Computed values

α-cristobalite SiO2(101) with 4.9 single silanols per nm², C atom (in C4H13N2Zr; bonded to 3 H and N; C-N 1.45 Å; one of 3 alike) of the adsorbed product of the step O-Zr(NMe2)3* → O-ZrH(NMe2)2* + MeN=CH2 (earlier: Zr(NMe2)4 binds at O-H and loses NMe2 as HNMe2), coverage 0.61 per nm² by PBEsol ΔSCF on r2SCAN+rVV10 geometries (remark: not checked against measurements; the product may have lower forms) => C 1s binding energy shift with respect to C bound to 3 H and one N in gas-phase TDMAZr -0.08 eV